First-principles data

We ran DFT (r2SCAN) on N_O-V_O in monoclinic gallium oxide (on the O site with 3 Ga neighbours at a mean 1.91 Å and the O site with 4 Ga neighbours at a mean 2.01 Å, net spin 1 μB at charge 0 and 0 μB at charge -1, in a metastable form at charge -1) (remark: one charge is never the lowest (negative U); such values missed their lab check) and found that its reorganization energy in charge state 0, from the optimized geometry of charge state -1 is 1.14 eV, its mean number of phonons emitted (Huang–Rhys factor) on relaxing in charge state 0 from the charge -1 geometry is 39, its accepting-mode phonon energy ħΩ for charge state 0, along the 0/-1 configuration coordinate is 24 meV, its reorganization energy in charge state -1, from the optimized geometry of charge state 0 is 0.99 eV, its mean number of phonons emitted (Huang–Rhys factor) on relaxing in charge state -1 from the charge 0 geometry is 32 and its accepting-mode phonon energy ħΩ for charge state -1, along the 0/-1 configuration coordinate is 25 meV.